Simulation summary

compound; space group; method; undoped electrical conductivity over relaxation time along the a axis at 900 K [×10¹⁸ per Ω m s]; intrinsic electrical conductivity in the c direction divided by the relaxation time at 900 K [×10¹⁸ per Ω m s]
B2AsP; I-42d; HSE06+SOC; 0.00014; 0.00011